Computed values

* Hf$_5$SiN$_8$ (#166), pressurized to 15 GPa: PBEsol average volume per atom 12 Å³ per atom
* Pb$_2$GeSTe$_2$ (#156): PET-MAD-S 1.6 (machine-learned potential) average volume per atom 30 Å³ per atom
* NiCoSi$_2$ (#123), -1.2% (100) biaxial strain: PET-OMat-S (machine-learned potential) average volume per atom 11 Å³ per atom
* 1T-hafnium disulfide (#164), +2% (0001) biaxial strain: PBE+D3(BJ) average volume per atom 22 Å³ per atom